Simulation summary

Rh₄ScLa₂P₃ (P4̄m2) by r²SCAN => permittivity at 633 nm (ε1) 10, permittivity at 633 nm (ε2) 15
ZrNa₂GeO₅ (P2₁/c) by r²SCAN => electrons per atom (filled shells, Zr 4d) 1.8, band centre from the valence band top (filled shells, Zr 4d) -2.96 eV, electrons per atom (filled shells, Ge 4s) 0.5, band centre from the valence band top (filled shells, Ge 4s) -6.85 eV, electrons per atom (filled shells, Ge 4p) 1.0, band centre from the valence band top (filled shells, Ge 4p) -3.97 eV